At the SevenNet-0 (machine-learned potential) level, TeSiO₄ (No. 65) shows a volume of 11.1 Å³ per atom.

At the DFT (PBEsol) level, Pb2ZrRuO6 (Amm2) shows a volume of 13.3 Å³ per atom.

According to DFT (PBEsol), CdSbAlS₄ (No. 82) (under an applied pressure of 3 GPa) has a volume of 22.5 Å³ per atom.

At the DFT (PBEsol) level, SnSi₃CGe₃ (No. 6) (biaxial ε∥ = +1%, (001) plane) shows a volume of 20.0 Å³ per atom.